Calculated properties

Within HSEsol, Y$_{4}$InS$_{3}$ in I4/mmm, no. 139 is found to have a B$_{0}$ of 84 GPa. Sc$_{2}$Pt$_{5}$Ge in Pbam, no. 55 was studied in GGA-PBEsol, where its B$_{0}$ equals 196 GPa. Within GGA-PBEsol, NaLi$_{2}$AgI$_{4}$ in Aem2, no. 39 is found to have a B$_{0}$ of 17 GPa. Within MACE-MPA-0 (machine-learned potential), Sr$_{2}$MoWO$_{8}$ in I$\bar{4}$m2, no. 119 is found to have a B$_{0}$ of 60 GPa. Within GGA-PBEsol, TiV6Mn2 in C2/m is found to have a B$_{0}$ of 209 GPa. CsCrVCl$_{6}$ in P312, no. 149 was studied in PET-OMat-S (machine-learned potential), where its B$_{0}$ equals 19 GPa. Within r²SCAN, InVO$_{4}$-III is found to have a B$_{0}$ of 88 GPa. Measurements on it find a bulk modulus of 69 GPa (CrVO4-type). Within SevenNet-l3i5 (machine-learned potential), CoPt3Ni2 in C2/m is found to have a B$_{0}$ of 218 GPa. V$_{3}$Cr in P4/mmm, no. 123 was studied in GGA-PBEsol, where its B$_{0}$ equals 216 GPa. Within r²SCAN, La2AlGa in Cmcm is found to have a B$_{0}$ of 58 GPa. Mo$_{4}$As$_{3}$P in Pm, no. 6 was studied in r²SCAN, where its B$_{0}$ equals 184 GPa. Within SevenNet-l3i5 (machine-learned potential), Zr3InC in Pm-3m is found to have a B$_{0}$ of 153 GPa. YMnPdSi2 in I-4m2 was studied in PET-OMat-S (machine-learned potential), where its B$_{0}$ equals 80 GPa. Within MACE-MPA-0 (machine-learned potential), Ba$_{3}$HfZrO$_{7}$ in Cmcm, no. 63 is found to have a B$_{0}$ of 123 GPa. Cd$_{4}$HgS$_{3}$Se$_{2}$ in R3m, no. 160 was studied in GGA-PBEsol, where its B$_{0}$ equals 57 GPa. IrPd in Fddd, no. 70 was studied in r²SCAN, where its B$_{0}$ equals 283 GPa.